Calculated properties

[HSE] HfSiO4 (I41/amd), Co on Hf's site, charge -1, spin 2, about C2v symmetry, nucleus: O with 1 Si at 1.63 Å, 1 Co at 2.07 Å and 1 Hf at 2.23 Å, 2.07 Å from the atom with the most spin, mean of 2 alike: PAW-sphere p spin population of the atom = 0.082 electrons